Computed values

When Ga8Cu3Ca3 [Immm] is calculated with linear response in r2SCAN, the dimensionless e-ph coupling constant is 0.32.

When Ba2SiTe4 [P21] is calculated with r²SCAN, the shear elastic modulus is 10 GPa and the Young's modulus of elasticity is 26 GPa.